Computed values

Formula & System & Theory & Remark & Result \\
\hline
amorphous In-Ga-Zn oxide (In:Ga:Zn = 1:3:2) & In atom (with a share of the trapped electrons; neighbours O at 2.12, 2.18, 2.38 and 2.42 Å; nearest metal Ga at 2.64 Å; 2.2 Å from the defect) at an O vacancy holding one H (charge -1; as H on metal; the missing O was bonded to 1 In and 3 Ga; nearest metals Ga at 1.8 Å, Ga at 2.2 Å, In at 2.2 Å, Ga at 2.4 Å and Ga at 3.0 Å) & LAK on r2SCAN geometries & such values missed their lab check, which had only other elements; a learned potential made the glass; metals trap two of the electrons, and in HSE06 such forms are almost never as stable as charge +1; includes a lasting rearrangement of the glass & quadrupole coupling C_Q of ¹¹⁵In -319 MHz; field-gradient asymmetry η 0.66 \\
S at the (10-12)[1-210] symmetric tilt grain boundary in hcp Ru & substituting for Ru 2.9 Å from the boundary plane, one solute atom per 0.69 nm² & r²SCAN & this method missed its lab check & segregation energy from a substitutional site in bulk Ru (negative if bound) -0.56 eV \\